Compound	Space group	Functional	Remark	r2SCAN CH4* dissociation barrier [eV]	DFT-r2SCAN reaction barrier for CH4 dissociation starting from the free molecule and clean surface [eV]	Energy of the CH4 dissociation transition state with the r2SCAN functional [eV]
AgMo6S8(10-11)	R-3, No. 148	r²SCAN	on (10−11), C next to Mo, H to Mo and S	1.42	1.167	1.17